First-principles data

Task: estimate the r2SCAN meta-GGA result for Cr3Ga (Fm-3m).
Answer: lightness in the CIE L*a*b* color space 73, CIE a* 2, b* -6 and C*<sub>ab</sub> 6

Q: What does r2SCAN meta-GGA give for NiPdAg (#129)?
A: The lightness in the CIE L*a*b* color space is 84, the CIE a* is 0.00, the b* is 2 and the C*<sub>ab</sub> is 2.

Task: estimate the r2SCAN meta-GGA result for Sr<sub>3</sub>Ag<sub>7</sub>Ga<sub>2</sub> (#166).
Answer: lightness in the CIE L*a*b* color space 89, CIE a* 0.00, b* 4 and C*<sub>ab</sub> 4

Q: What does r2SCAN meta-GGA give for Ti<sub>2</sub>Ni<sub>4</sub>Ga<sub>3</sub> (#12)?
A: The lightness in the CIE L*a*b* color space is 76, the CIE a* is 0.00, the b* is -2 and the C*<sub>ab</sub> is 2.

Task: estimate the r2SCAN meta-GGA result for Sr<sub>2</sub>NiAgAs<sub>2</sub> (#187).
Answer: lightness in the CIE L*a*b* color space 64, CIE a* 3, b* -4 and C*<sub>ab</sub> 5

Q: What does r2SCAN meta-GGA give for SrAu<sub>4</sub>Al<sub>4</sub> (#87)?
A: The lightness in the CIE L*a*b* color space is 81, the CIE a* is 0.00, the b* is 1 and the C*<sub>ab</sub> is 1.

Q: What does r2SCAN meta-GGA give for Mg5AgAu4 (P4/mmm)?
A: The lightness in the CIE L*a*b* color space is 94, the CIE a* is -1, the b* is 0.00 and the C*<sub>ab</sub> is 1.

Task: estimate the r2SCAN meta-GGA result for Nb4Mo3Rh (Pmmm).
Answer: lightness in the CIE L*a*b* color space 84, CIE a* 2, b* 7 and C*<sub>ab</sub> 7

Task: estimate the r2SCAN meta-GGA result for YCu<sub>2</sub>GeSi (#107).
Answer: lightness in the CIE L*a*b* color space 75, CIE a* 4, b* 0.00 and C*<sub>ab</sub> 4

Task: estimate the r2SCAN meta-GGA result for HfNi<sub>6</sub>Ga (#123).
Answer: lightness in the CIE L*a*b* color space 84, CIE a* 1, b* 6 and C*<sub>ab</sub> 6

Task: estimate the r2SCAN meta-GGA result for YNi2Si (P63/mmc).
Answer: lightness in the CIE L*a*b* color space 77, CIE a* -2, b* 11 and C*<sub>ab</sub> 11

Task: estimate the r2SCAN meta-GGA result for tetragonal CeCo2P2 (I4/mmm, no. 139).
Answer: lightness in the CIE L*a*b* color space 79, CIE a* -2, b* 9 and C*<sub>ab</sub> 9

Task: estimate the r2SCAN meta-GGA result for CaAuInAl (#12).
Answer: lightness in the CIE L*a*b* color space 80, CIE a* 1, b* -5 and C*<sub>ab</sub> 5

Q: What does r2SCAN meta-GGA give for NbVAs (Pnma)?
A: The lightness in the CIE L*a*b* color space is 79, the CIE a* is 3, the b* is 2 and the C*<sub>ab</sub> is 3.

Q: What does r2SCAN meta-GGA give for D024 HfPd<sub>3</sub>?
A: The lightness in the CIE L*a*b* color space is 80, the CIE a* is -1, the b* is -4 and the C*<sub>ab</sub> is 4.

Task: estimate the r2SCAN meta-GGA result for La<sub>2</sub>Pt<sub>6</sub>SnB (#166).
Answer: lightness in the CIE L*a*b* color space 79, CIE a* 0.00, b* 9 and C*<sub>ab</sub> 9